Computed values

With r2SCAN+rVV10, we obtain for ordered Cs<sub>0.75</sub>Na<sub>0.25</sub>Te [Immm] a volume of 48.0 Å³/atom.
With r2SCAN+rVV10, against HSE06's band edges, we obtain for the point defect P<sub>i</sub> in ordered Sb<sub>2</sub>Se<sub>2.625</sub>S<sub>0.375</sub> [P-1] a donor ionisation energy (E<sub>C</sub> − E<sub>D</sub>) of 0.72 eV, a defect acceptor level above the valence band edge of 0.75 eV and an energy separation between the deepest defect level and the nearest band edge of 0.72 eV.
With r2SCAN meta-GGA, we obtain for sodium calcium yttrium fluoride (NaCaYF<sub>6</sub>) [P3] a total magnetic moment per atom of 0.00 μB/atom.
Calculations on zirconium tungsten oxide (Zr<sub>15</sub>WO<sub>32</sub>) [P1] with r2SCAN meta-GGA yield a bulk modulus of 201 GPa.
With G0W0 from r2SCAN (with r2SCAN's spin-orbit coupling added), we obtain for strontium magnesium gallium nitride (SrMg<sub>2</sub>Ga<sub>2</sub>N<sub>4</sub>) [Cm] a theoretical spin-orbit-corrected G0W0 minimum direct gap of 3.33 eV and a theoretical E<sub>g</sub>,dir − E<sub>g</sub> (G0W0+SOC) of 0.00 eV.
Calculations on magnesium phosphide (MgP<sub>2</sub>) [P4<sub>1</sub>2<sub>1</sub>2] with r2SCAN meta-GGA yield a volume of 23.1 Å³/atom.
With r2SCAN meta-GGA, we obtain for CaAg8Zn4 [I4/mmm] a ΔH<sub>f</sub> of -0.14 eV per atom.
Calculations on copper cadmium palladium oxide (Cu<sub>16</sub>Cd<sub>7</sub>PdO<sub>32</sub>) [I-4] with r2SCAN+U yield a largest atomic magnetic moment of 0.65 μ_B and a spontaneous magnetization of 0.04 T.
With r2SCAN+rVV10, we obtain for copper iodide (CuI<sub>3</sub>) [P2/c] a ρ<sub>calc</sub> of 5.41 g/cm3 and a crystal binding energy relative to isolated atoms of 2.22 eV per atom.
Calculations on intermetallic HoIrSn [P-62m] with r2SCAN meta-GGA yield a ρ<sub>calc</sub> of 12.70 g/cm3, an E<sub>hull</sub> (compound itself excluded from the hull) of -79 meV/atom and a D(E<sub>F</sub>) of 0.62 per eV per atom.
With the Bethe-Salpeter equation (on r2SCAN's bands), we obtain for Al<sub>4</sub>GeO<sub>8</sub> [C2/m] (gap: HSE06) a S<sub>1</sub> exciton binding energy (BSE) of 0.869 eV, an energy of the first bright exciton relative to the lowest singlet exciton of 656 meV, an E(first non-dark singlet) − E(S<sub>1</sub>) of 656 meV, a total oscillator strength of the lowest bright exciton of 0.80 per nm³, a first bright exciton's oscillator strength in its most strongly absorbed polarisation of 2.4 per nm³ and an exciton singlet–triplet splitting of 234.4 meV.
Calculations on the (100) surface of gamma-TiAl [P4/mmm] with r2SCAN meta-GGA yield a surface formation energy of 2.08 J m⁻².
With r2SCAN meta-GGA, we obtain for the point defect Co<sub>i</sub> in intermetallic Sc<sub>2</sub>CuGa<sub>8</sub> [P4/mmm] a binding energy of a single interstitial Co atom of 0.50 eV, an excess volume of the cell with one added Co atom over the pristine cell of 5.6 Å3 and a Co-induced change in net cell magnetic moment (one atom added) of 0.00 μ_B.
With r2SCAN meta-GGA, we obtain for the (100) surface of EuSbO4 [P21/c] a r2SCAN E<sub>ads</sub>(NH<sub>3</sub>, molecular) of -0.92 eV.
With r2SCAN meta-GGA, we obtain for a (201) slab of titanium copper silicide (Ti<sub>2</sub>CuSi<sub>2</sub>) [P4/mbm] a work function of 4.44 eV.
Calculations on iron platinum arsenide (Fe<sub>15</sub>Pt<sub>40</sub>As) [P1] with r2SCAN meta-GGA yield a volume of 14.7 Å³/atom.